Calculated properties

Formula, System, Theory, Remark, d_min(Ni_molecule–H_surface) [Å], net Bader charge on the adsorbed molecule [e]
methylated amorphous SiO2 with 2.8 × 10¹⁴ Si-CH3/cm² and 1.4 × 10¹⁴ OH/cm² (SiOCH model), "bis(cyclopentadienyl)nickel adsorbed, 1.45 nm² cell", r²SCAN+rVV10, one patch of a glass that a learned potential made; the slab may have a lower form, 2.75, 0.03